Within transition-state theory on rev-vdW-DF2//r²SCAN+rVV10, the reaction BuSH → SBu* + H* (by S-H scission, opening one of the surface's Si-O bonds; BuSH = butanethiol) on α-cristobalite SiO2(101) with 4.9 OCH3 per nm² (1.63 nm² cell, gas at 10 Pa) (remark: this method missed its lab check on sticking probabilities; the product can fall back, so it assumes a further step that takes 1 s; with estimated vibrations) is found to have a log10(r<sub>net</sub> / s⁻¹) per site at 150 °C, competing reactions neglected of -29.9, a log10(r<sub>net</sub> / s⁻¹) per site at 250 °C, competing reactions neglected of -27.0, a log10(r<sub>net</sub> / s⁻¹) per site at 350 °C, competing reactions neglected of -25.1 and a log10(r<sub>net</sub> / s⁻¹) per site at 450 °C, competing reactions neglected of -23.7.